* Li2SrCrO4 in I-42m: SevenNet-l3i5 (machine-learned potential) lowest q = 0 optical phonon frequency ν$_{opt}$ (minus sign if imaginary) 149.9 cm-1